Calculated properties

| crystal | symmetry | method | shear modulus μ [GPa] | Young modulus [GPa] | ν | density ρ [g cm⁻³] | bulk modulus B [GPa] | universal anisotropy factor AU |
|---|---|---|---|---|---|---|---|---|
| BaO6Sr2Te | #14 | DFT-r2SCAN | 44.5 | 116 | 0.30 | 5.60 | 97.5 | 0.33 |